crystal	case	theory	Bader charge of Mo (ground state) [e]	Bader charge of Mo (with the core hole, counting its charge) [e]
clean Mo(110) surface	surface Mo atom (bonded to 10 Mo, and to O of the adsorbate; level with the adsorbate-free surface's top heavy atom; one of 3 alike) beside intact adsorbed CF3COOH, coverage 0.89 × 10¹⁴ cm⁻²	r2SCAN on r2SCAN+rVV10 geometries	0.23	-0.20